CuInSn in P4/nmm, tetragonal was studied in r2SCAN meta-GGA, where its resistivity from phonons at 300 K (in the basal plane) equals 9.734 μΩ cm, its resistivity from phonons at 300 K (along c) equals 11.04 μΩ cm, its electron-phonon coupling constant λ equals 0.471 and its electrons' mean free path at 300 K equals 11.47 nm.
NiCo2SiGe in P-6m2, hexagonal (at 3 GPa) was studied in r2SCAN meta-GGA, where its resistivity from phonons at 300 K (in the basal plane) equals 14.19 μΩ cm, its resistivity from phonons at 300 K (along c) equals 25.38 μΩ cm, its electron-phonon coupling constant λ equals 0.252 and its electrons' mean free path at 300 K equals 6.955 nm.
Zr5VC6 in P-3m1 (on the lattice of Ta5VC6) was studied in r2SCAN meta-GGA, where its resistivity from phonons at 300 K (in the basal plane) equals 57.96 μΩ cm, its resistivity from phonons at 300 K (along c) equals 46.00 μΩ cm, its electron-phonon coupling constant λ equals 0.453 and its electrons' mean free path at 300 K equals 5.818 nm.
Within r2SCAN meta-GGA, CaY2Pt3 in P4/mmm (on the lattice of CaSc2Pt3) is found to have a resistivity from phonons at 300 K (in the basal plane) of 6.512 μΩ cm, a resistivity from phonons at 300 K (along c) of 6.437 μΩ cm, an electron-phonon coupling constant λ of 0.229 and an electrons' mean free path at 300 K of 16.01 nm.
Within r2SCAN meta-GGA, CaCuGe in P-6m2, hexagonal (on the lattice of SrCuGe) is found to have a resistivity from phonons at 300 K (in the basal plane) of 15.75 μΩ cm, a resistivity from phonons at 300 K (along c) of 71.52 μΩ cm, an electron-phonon coupling constant λ of 0.465 and an electrons' mean free path at 300 K of 6.767 nm.
BaAuMg2Si in I4mm, tetragonal (on the lattice of BaAuIn2Si) was studied in r2SCAN meta-GGA, where its resistivity from phonons at 300 K (in the basal plane) equals 24.52 μΩ cm, its resistivity from phonons at 300 K (along c) equals 15.24 μΩ cm, its electron-phonon coupling constant λ equals 0.296 and its electrons' mean free path at 300 K equals 9.706 nm.
Within r2SCAN meta-GGA, Ta4GaSi in I422, tetragonal is found to have a resistivity from phonons at 300 K (in the basal plane) of 71.52 μΩ cm, a resistivity from phonons at 300 K (along c) of 21.94 μΩ cm, an electron-phonon coupling constant λ of 0.446 and an electrons' mean free path at 300 K of 4.138 nm.
Within r2SCAN meta-GGA, Sr2LaCu in P4mm, tetragonal (on the lattice of Ca2LaCu) (remark: doubtful) is found to have a resistivity from phonons at 300 K (in the basal plane) of 156.2 μΩ cm, a resistivity from phonons at 300 K (along c) of 197.7 μΩ cm, an electron-phonon coupling constant λ of 1.177 and an electrons' mean free path at 300 K of 1.173 nm.
AuCu2Zn in I4/mmm, tetragonal was studied in r2SCAN meta-GGA, where its resistivity from phonons at 300 K (in the basal plane) equals 4.047 μΩ cm, its resistivity from phonons at 300 K (along c) equals 4.223 μΩ cm, its electron-phonon coupling constant λ equals 0.270 and its electrons' mean free path at 300 K equals 19.49 nm.
Nb4ZnGeC2 in P-6m2, hexagonal was studied in r2SCAN meta-GGA, where its resistivity from phonons at 300 K (in the basal plane) equals 74.65 μΩ cm, its resistivity from phonons at 300 K (along c) equals 111.1 μΩ cm, its electron-phonon coupling constant λ equals 0.605 and its electrons' mean free path at 300 K equals 3.216 nm.
Within DFT (PBEsol), LaPt2Sn in R-3m (on the lattice of LaPt2Ga) is found to have a resistivity from phonons at 300 K (in the basal plane) of 16.93 μΩ cm, a resistivity from phonons at 300 K (along c) of 41.03 μΩ cm, an electron-phonon coupling constant λ of 0.628 and an electrons' mean free path at 300 K of 5.675 nm.
Within DFT (PBEsol), Rh3In in I4/mmm is found to have a resistivity from phonons at 300 K (in the basal plane) of 48.34 μΩ cm, a resistivity from phonons at 300 K (along c) of 55.66 μΩ cm, an electron-phonon coupling constant λ of 0.331 and an electrons' mean free path at 300 K of 5.883 nm.